Simulation summary

| formula | symmetry | case | functional | density of states within about 0.4 eV of the Fermi energy [states/eV per atom] | spin polarization around the Fermi energy [%] | total spin moment ms of the cell [μB] | maximum local spin moment [μB] |
|---|---|---|---|---|---|---|---|
| tetragonal AgCu4 | P4/nmm | Cu-site Co (site 3 of 4), dopant: Co, 12.5% | DFT (LDA) | 0.508 | -39.70 | 1.439 | 1.508 |